HSE06 run on La2PdSi3 [P6/mmm, #191] finished: average DOS within approximately ±0.4 eV of the Fermi level = 0.345 states/eV per atom
HSE06 run on Zr8N2O3 [C2/m, #12] finished: average DOS within approximately ±0.4 eV of the Fermi level = 0.279 states/eV per atom
PBEsol run on Mg8Pd19AuP8 [I4/mmm, #139] finished: average DOS within approximately ±0.4 eV of the Fermi level = 0.238 states/eV per atom
OFR2 run on NpS2 [P4/nmm], Sb substituting for S (5-fold site), 6.25% Sb finished: average DOS within approximately ±0.4 eV of the Fermi level = 1.198 states/eV per atom, spin polarization near the Fermi level = 69.26 %, total spin magnetic moment of the cell = 26.55 μB, maximum atom-resolved spin moment = 3.467 μB
HSE06 run on Ir3Si [I4/mcm, #140], Sn_Ir (12-fold site), 1 in 24 finished: average DOS within approximately ±0.4 eV of the Fermi level = 0.332 states/eV per atom
PBEsol run on Ti4CuAl5 [P3m1, #156], neutral v_Ti (site 4 of 4), 40-atom cell finished: average DOS within approximately ±0.4 eV of the Fermi level = 0.762 states/eV per atom
r²SCAN+D3(BJ) run on Sn2S3Te [P3m1, #156] finished: average DOS within approximately ±0.4 eV of the Fermi level = 0.196 states/eV per atom
HSE06 run on Ta3B4 [Immm], Al substituting for B (9-fold site), 1 in 20 finished: average DOS within approximately ±0.4 eV of the Fermi level = 0.239 states/eV per atom
r²SCAN run on Pt2Cu3 [C2/m, #12], neutral v_Cu (site 1 of 2), 30-atom cell finished: average DOS within approximately ±0.4 eV of the Fermi level = 0.603 states/eV per atom
r²SCAN+D3(BJ)-ATM+SOC run on Zr3Ta2Ge3 [P6_3/mcm, #193], neutral v_Zr, 32-atom cell finished: average DOS within approximately ±0.4 eV of the Fermi level = 0.443 states/eV per atom
mBEEF run on CuTi4InSe8 [I-4m2, #119], neutral Cu_Se (next to 1 Cu and 3 Ti), 28-atom cell finished: average DOS within approximately ±0.4 eV of the Fermi level = 0.328 states/eV per atom, spin polarization near the Fermi level = 63.84 %, total spin magnetic moment of the cell = 7.7 μB, maximum atom-resolved spin moment = 1.043 μB
optB88-vdW run on SrPtZn [Pnma, #62] finished: average DOS within approximately ±0.4 eV of the Fermi level = 0.347 states/eV per atom
r²SCAN run on Ti2In5 [P4/mbm, #127], Nb_Ti, 1 in 8 finished: average DOS within approximately ±0.4 eV of the Fermi level = 0.579 states/eV per atom
WC run on τ-MnAl [P4/mmm] finished: average DOS within approximately ±0.4 eV of the Fermi level = 0.581 states/eV per atom, spin polarization near the Fermi level = -42.11 %, maximum atom-resolved spin moment = 2.306 μB [experiment: MnAl (τ, P4/mmm): ordered moment = 1.94 μB (for Mn)]
r²SCAN run on NbIr7 [Fm-3m, #225], Ru_Ir (next to 12 Ir), 1 in 28 finished: average DOS within approximately ±0.4 eV of the Fermi level = 0.704 states/eV per atom
PBEsol run on Mg8YZn4 [I4/mmm, #139], Cd_Mg (14-fold site), 1 in 32 finished: average DOS within approximately ±0.4 eV of the Fermi level = 0.348 states/eV per atom